Simulation summary

| formula | case | theory | remark | result |
|---|---|---|---|---|
| substrate-free ZrO2 film with a thickness of 12 cation layers, cut parallel to the (011) plane of the polar Pca21 crystal | uncapped clean surfaces, c-axis polar, sides named for the polarization inherited from the bulk on cutting | r2SCAN+rVV10 | not checked against measurements; the film left that phase as it relaxed, and what it became depends on the search | average bond length of 3-fold coordinated O at the negative polar surface 2.16 Å; ⟨q_Bader⟩ of O bound to 3 cations at the P− face -1.32 e |
| unsupported 8-cation-layer HfO2 (110) slab cleaved from the cubic Fm-3m phase | H2O adsorbed on both faces, 3 per 36 Å² on each | r2SCAN+rVV10 | not checked against measurements; the film left that phase as it relaxed, and what it became depends on the search; some molecules are loosely bound and turn easily; sensitive to the arrangement of H | average metal–oxygen bond distance for O bonded to 3 cations on the side with the lower vacuum level 2.07 Å; average Bader charge of O bonded to 3 cations at the surface with the lower vacuum level -1.31 e; mean bond distance of OH attached to 1 cation on the side with the lower vacuum level 2.09 Å; average OH Bader charge on the termination with the lower vacuum level (species bound to 1 cation) -0.69 e; mean bond length of OH with 2 nearest-neighbour cations at the face of lower vacuum energy 2.16 Å; avg. Bader charge of 2-fold cation-coordinated OH on the slab face with lower E_vac -0.69 e |
| unsupported (111) nanosheet comprising 3 cationic layers of m-Hf0.5Zr0.5O2 (P21/c) | Hf and Zr on alternate atomic planes, top and bottom surfaces each with 4 × (2 F in place of one O) per 49 Å² cell | r2SCAN+rVV10 | not checked against measurements | mean cation–O bond length for 3-coordinate O at the surface 2.06 Å; mean QTAIM charge of surface O with 3 nearest-neighbour cations -1.27 e; mean cation–O bond length for 4-coordinate O at the surface 2.21 Å; mean QTAIM charge of surface O with 4 nearest-neighbour cations -1.34 e |